hexagonal Ni3Sn, Be_Sn defect, sublattice concentration 1/6 | DFT (r2SCAN) | energy of substitution 0.6 eV
Ti3Mo2Co (P4/mmm) | DFT (r2SCAN) | mean density of states in a window of roughly ±0.4 eV centred on EF 1.027 states/eV per atom | spin polarization P close to the Fermi level 4.33 % | maximum atom-resolved spin moment 1.253 μB
Sc2In3N5 (R3m), neutral Vac_In defect (site 1 of 3), 30 atoms per supercell | DFT (r2SCAN) | mean outward displacement of first-shell atoms from the defect site 0.275 angstrom | maximum atomic displacement in the host lattice 0.306 angstrom
Mg2SeI2 (R-3m), 2D form, 1-layer slab | rMS-RPBEl | hole effective mass mh* harmonically averaged over directions 0.490 m_e
W2Mo5CrN8 (P3m1) | DFT (PBEsol) | c33 813.5 GPa | c44 226.4 GPa | Poisson's ratio νH in the Hill approximation 0.249
Y8P3S4 (C2/m), neutral Vac_S defect (site 3 of 3), 30 atoms per supercell, pure elements as reference | hybrid DFT (HSE06) (remark: doubtful: it includes the strain energy of another functional's geometry) | formation energy 4.8 eV
Y2CoAl (P4/mmm), Sn substituting for Al, 1 in 8 | BEEF-vdW (remark: doubtful: it includes the strain energy of another functional's geometry) | energy of substitution -0.5 eV
Cs2PdHgBr6 (I4/mmm), S_Br defect (next to 1 Pd), sublattice concentration 1/24 | hybrid DFT (HSE06) | energy of substitution 1.9 eV
CdZnO2 (Cmmm), neutral Vac_O defect (next to 2 Cd and 2 Zn), 32 atoms per supercell, pure elements as reference | GAM (remark: doubtful: it includes the strain energy of another functional's geometry) | formation energy 2.1 eV
(001)-oriented Sc2Ge surface (P4/nmm), 7.4 Å thick film | DFT (r2SCAN) | γ_surf 1.0 J/m²
Mn4Co8PbSb3 (Pm-3m) | DFT (r2SCAN) | magnetic moment per atom 1.4 μ_B/atom
(010)-oriented In2B2As3Sb surface (Cm), 5.6 Å thick film | DFT (r2SCAN) | electron work function 4.9 eV
(11-20)-oriented MnRhAs surface (P6_3mc), 8.1 Å thick film | hybrid DFT (HSE06) | electron work function 4.8 eV
(10-10)-oriented CdZn2S3 surface (P31m), 5.8 Å thick film | DFT (PBEsol) | γ_surf 0.5 J/m²
Mg3ZnGe2O8 (R-3m) | DFT (PBEsol) | mean clamped-ion dielectric constant 3.683 | n_avg (long-wavelength limit, mean over directions) 1.919 | optical anisotropy Δn (ne − no) -0.041
NpAsTe (P4/nmm), (100) surface, 6.1 Å film | DFT (PBEsol) | γ_surf 1.1 J/m²
Ag6InAl (P4/mmm) | hybrid DFT (HSE06) | mean density of states in a window of roughly ±0.4 eV centred on EF 0.268 states/eV per atom
CoCuC8N12 (Cmmm) | hybrid DFT (HSE06) (remark: not the ground state; doubtful: the run may have ended in a false, metastable or unconverged electronic or spin state) | magnetic moment per atom 0.0 μ_B/atom
Rb6Te5Se (P31m) | vdW-DF2 (remark: doubtful: the cell and its end members may not have kept one structure) | alloy formation enthalpy from the P-62m parent compounds RbSe and RbTe 1.553 meV per atom
(11-20)-oriented Sr6Rh2Ag surface (P-31m), 7.4 Å thick film | hybrid DFT (HSE06) (remark: doubtful: it includes the strain energy of another functional's geometry) | γ_surf 0.5 J/m²
Cd2SnPbP4 (I-4) | optB88-vdW | polycrystalline transverse sound velocity 2.154 km/s | Debye temperature from elastic wave velocities 237.2 K
TiMnPtAl (F-43m), Sc_Ti defect, sublattice concentration 1/8 | DD-r2SCANH (remark: doubtful) | total spin moment ms of the cell 0.250 μB | maximum atom-resolved spin moment 0.089 μB
(101)-oriented BaY4In5 surface (P4/mmm), 11.1 Å thick film | r2SCAN+SOC | electron work function 3.3 eV
CsLi2Br3 (P-4m2), Se_Br defect (4-fold site), sublattice concentration 1/24 | r2SCAN+rVV10 | total spin moment ms of the cell 1 μB | maximum atom-resolved spin moment 0.576 μB